compound, symmetry, case, method, work function φ [eV]
ZrRhGe, Pnma, (100) surface, r2SCAN+rVV10, 2.89
B33 NiZr, "Cmcm, no. 63", "(010) slab, no spin", DFT (r2SCAN), 3.64